- CuCoBr₄ in I4̄, #82: r2SCAN bulk elastic modulus 10 GPa
- ZnCoFe₄O₈ in F4̄3m, #216: r2SCAN+U bulk elastic modulus 184 GPa
- Mg₂MnPd₆ in P4₂/mnm, #136: r2SCAN bulk elastic modulus 137 GPa
- Zr₃Ni₄As₄ in Pm, #6: PBEsol bulk elastic modulus 150 GPa
- cesium tetrafluoroaluminate (CsAlF₄) in P6̄2m, #189: r2SCAN bulk elastic modulus 39 GPa
- NdFe₂P₂ in I4/mmm, #139: r2SCAN bulk elastic modulus 96 GPa
- Nb₂ReB₂ in P4/mbm, #127: r2SCAN bulk elastic modulus 301 GPa
- AgMgAlTe₃ in Cm, #8: r2SCAN+rVV10 bulk elastic modulus 45 GPa
- Hf₄CoGa in P4/mcc, #124: PBEsol bulk elastic modulus 129 GPa
- tetraarsenic pentasulfide (As₄S₅) in P2₁, #4: r2SCAN+rVV10 bulk elastic modulus 11 GPa
- RaAl₂O₄ in P6₃22, #182: r2SCAN bulk elastic modulus 93 GPa
- Be2TeSe in I-42d: r2SCAN bulk elastic modulus 68 GPa
- Fe19Si12O48 in P-1: r2SCAN+U bulk elastic modulus 134 GPa
- titanium diarsenide (TiAs₂) in Pnnm, #58: r2SCAN bulk elastic modulus 113 GPa
- MgZn₂Se₃ in Cmc2₁, #36: r2SCAN+rVV10 bulk elastic modulus 61 GPa
- RuIn₃ in P4₂/mnm, #136: r2SCAN bulk elastic modulus 94 GPa
- HfIrSi in Pnma, #62: r2SCAN bulk elastic modulus 228 GPa
- CrVMoO7 in P-1: r2SCAN+U bulk elastic modulus 87 GPa
- Ta5V in Cmmm: r2SCAN bulk elastic modulus 189 GPa
- Th₂Mn₂C₃ in C2/m, #12: r2SCAN bulk elastic modulus 117 GPa
- EuIr₂Si₂ in I4/mmm, #139: r2SCAN bulk elastic modulus 144 GPa
- La₄Cu₂O in I4/mmm, #139: r2SCAN+rVV10 bulk elastic modulus 66 GPa
- CaNb₄O₆ in P4/mmm, #123: r2SCAN bulk elastic modulus 202 GPa
- Pb₃GeO₅ in P2₁, #4: r2SCAN bulk elastic modulus 30 GPa
- Zr₃NbC in C2/m, #12: r2SCAN bulk elastic modulus 136 GPa
- Sc₃AgO in I4/mcm, #140: r2SCAN+rVV10 bulk elastic modulus 113 GPa
- Sr₃Ga₃N₅ in P1̄, #2: r2SCAN bulk elastic modulus 103 GPa
- RbRhBi₃ in I4mm, #107: r2SCAN+rVV10 bulk elastic modulus 59 GPa
- LiNbO3-type zinc metastannate in R3c, #161: r2SCAN bulk elastic modulus 195 GPa
- YCu₂Al in Fm3̄m, #225: r2SCAN bulk elastic modulus 102 GPa
- Ag₂Au₃Zn₃ in P4mm, #99: r2SCAN bulk elastic modulus 125 GPa
- NaZr3N4 in R-3m: r2SCAN bulk elastic modulus 157 GPa